First-principles data

LDA predicts that the (0001) surface of GaAlO3 (space group R-3) (13.3 Å film) has an electron affinity (EA) of 3.3 eV. PBE predicts that a (10-10) slab of wurtzite BP (16.6 Å slab) has an electron affinity (EA) of 4.5 eV. HSE06@PBE predicts that a (110) slab of GeS<sub>2</sub>-II (5.9 Å slab) has an electron affinity (EA) of 4.3 eV. PBEsol predicts that a (110) slab of half-Heusler HfNiSi (8.1 Å slab) has an electron affinity (EA) of 3.9 eV. PBEsol gives a freestanding sheet of HfSSe an electron affinity (EA) of 5.0 eV. PBE+D3(BJ) predicts that a freestanding sheet of BiSb<sub>3</sub>Te<sub>6</sub> (space group No. 8) (1L) has an electron affinity (EA) of 4.2 eV. HSE06 predicts that a freestanding sheet of GeSb<sub>2</sub>Te<sub>4</sub> (space group No. 160) (1L) (remark: doubtful) has an electron affinity (EA) of 5.0 eV. LDA predicts that a freestanding sheet of GeO has an electron affinity (EA) of 3.1 eV. optB88-vdW gives a sheet of Sn2SSe3 (space group Pc) (1 layer) (remark: doubtful) an electron affinity (EA) of 5.3 eV. PBE predicts that a (11-20) slab of PbGeCSi (space group No. 160) (3.9 Å slab) has an electron affinity (EA) of 3.9 eV. r2SCAN+D3(BJ) gives a sheet of Sb2S3 (space group Pnma) (2 layers) an electron affinity (EA) of 4.1 eV. HSE06@PBE predicts that a (100) slab of AgAuS (space group No. 63) (8.9 Å slab) has an electron affinity (EA) of 4.2 eV. PBEsol gives a (100) slab of GaAl<sub>2</sub>As<sub>3</sub> (space group No. 44) (12.1 Å slab) an electron affinity (EA) of 4.3 eV. optB88-vdW gives a freestanding sheet of HfSn<sub>4</sub>S<sub>10</sub> (space group No. 12) (2 monolayers) (remark: doubtful: the k-mesh, or the interpolation on it, may be too coarse) an electron affinity (EA) of 5.9 eV. HSE06@PBE predicts that a neutral tellurium vacancy defect (next to 3 Sb) in a sheet of ordered BiSbSe<sub>1.5</sub>Te<sub>1.5</sub> (20 atoms per supercell) (remark: doubtful) has an electron affinity (EA) of 4.6 eV. PBE+D3(BJ) predicts that the (11-20) surface of AgInSe2 (space group P3m1) (8.6 Å film) has an electron affinity (EA) of 4.6 eV.